Computed values

Crystal; System; Theory; Remark; Result
SiF on Ir(100); -; rev-vdW-DF2; -; "net Bader charge on the adsorbate 0.77 e; work function change on adsorption (one adsorbate per 1.19 nm²) 0.17 eV; highest harmonic wavenumber of the adsorbate 879 cm-1"
N2 on acac-precovered Mo(110) (2.3 acac/nm²); 1.75 nm² cell, acac: acetylacetonate; rev-vdW-DF2; "the layer rearranges into a higher form than its reference, and a lower one may exist; the layer has a lower arrangement that the search missed"; "net Bader charge on the adsorbate -1.43 e; work function change on adsorption -0.02 eV; highest harmonic wavenumber of the adsorbate 1089 cm-1"